Q: What does MACE-MPA-0 (machine-learned potential) give for ordered Ta₀.₅Nb₀.₅P (space group Pc, No. 7)?
A: The Hill shear modulus is 122.1 GPa, the VRH Young's modulus is 307.8 GPa, the Poisson's ratio from the Hill-averaged bulk and shear moduli is 0.260, the polycrystalline longitudinal sound velocity is 6.473 km s⁻¹, the shear sound speed (polycrystalline) is 3.684 km s⁻¹ and the Debye temperature from elastic constants is 489.0 K.

Task: estimate the PET-OMAD-S (machine-learned potential) result for Sn₃GeSi₈ (space group C2, No. 5).
Answer: Hill shear modulus 35.65 GPa, VRH Young's modulus 91.31 GPa, ω_max(Γ) of the simulation cell 445.3 1/cm, mixing enthalpy with respect to I4̄m2 GeSi₂ and I4̄m2 SnSi₂ 6.877 meV atom⁻¹, Poisson's ratio from the Hill-averaged bulk and shear moduli 0.281 and estimated Vickers hardness (empirical correlation) 5.383 GPa

Q: What does PBEsol give for La2YH6F3 (space group R-3m)?
A: The Hill shear modulus is 25.76 GPa, the VRH Young's modulus is 68.06 GPa, the ω_max(Γ) of the simulation cell is 1256 1/cm and the mixing enthalpy with respect to P6/mmm LaH₂F and P6/mmm YH₂F is 4.787 meV atom⁻¹.

Q: What does SevenNet-0 (machine-learned potential) give for ordered Sn₀.₅Ge₀.₅O₂ (space group Pmmm, No. 47)?
A: The Hill shear modulus is 93.05 GPa, the VRH Young's modulus is 239.9 GPa, the Poisson's ratio from the Hill-averaged bulk and shear moduli is 0.289, the polycrystalline longitudinal sound velocity is 7.067 km s⁻¹, the shear sound speed (polycrystalline) is 3.848 km s⁻¹ and the Debye temperature from elastic constants is 570.4 K.

Task: estimate the GFN1-xTB (tight binding) result for Al₃GaSbAs₃ (space group R3m, No. 160).
Answer: Hill shear modulus 24.73 GPa, VRH Young's modulus 63.76 GPa, ω_max(Γ) of the simulation cell 345.3 1/cm, mixing enthalpy with respect to P4̄3m Al₄SbAs₃ and P4̄3m Ga₄SbAs₃ -21.84 meV atom⁻¹, Poisson's ratio from the Hill-averaged bulk and shear moduli 0.289 and estimated Vickers hardness (empirical correlation) 3.734 GPa

Task: estimate the PBEsol result for In₂Ga₃As₃N₂ (space group C2, No. 5) (remark: doubtful).
Answer: Hill shear modulus 44.94 GPa, VRH Young's modulus 115.6 GPa, Poisson's ratio from the Hill-averaged bulk and shear moduli 0.286, estimated Vickers hardness (empirical correlation) 6.786 GPa, polycrystalline longitudinal sound velocity 5.000 km s⁻¹ and shear sound speed (polycrystalline) 2.738 km s⁻¹

Q: What does PET-MAD-S 1.6 (machine-learned potential) give for LiZnSb (space group F4̄3m, No. 216)?
A: The Hill shear modulus is 30.36 GPa, the VRH Young's modulus is 73.88 GPa, the C11 is 73.70 GPa, the C12 is 28.34 GPa, the C44 is 36.90 GPa and the Poisson's ratio from the Hill-averaged bulk and shear moduli is 0.217.

Q: What does PET-OMat-S+D3(BJ) (machine-learned potential) give for Ga₄TeSe₂S (space group P3m1, No. 156)?
A: The Hill shear modulus is 18.12 GPa, the VRH Young's modulus is 45.29 GPa, the C11 is 83.91 GPa, the C12 is 23.52 GPa, the C13 is 11.69 GPa and the C33 is 36.24 GPa.